We ran MACE-MPA-0 (machine-learned potential) on Cr<sub>2</sub>MoN<sub>6</sub>W<sub>2</sub>Zr in P312 and found that its cell volume per atom is 10 A^3/atom. When Ag<sub>2</sub>AuPt in R-3m is calculated with PET-OMat-S (machine-learned potential), the cell volume per atom is 17 A^3/atom.